Calculated properties

Q: What does DFT-r2SCAN give for C40 CrSi2 in P6222 (+1.5% biaxial strain in the (0001) plane)?
A: The energy relative to the unstrained cell is 7.277 meV/atom and the mean in-plane stress, positive in tension is 6.493 GPa.

Task: estimate the DFT-PBEsol result for NiPt in P2/m (+2% uniaxial strain along [001]).
Answer: volume 13.0 Å³/atom